Crystal & Space group & Functional & Pa spin moment magnitude (with SOC) [Bohr magnetons] \\
\hline
Cs₂YPaS₄ & No. 10 & r²SCAN+rVV10 & 1.10 \\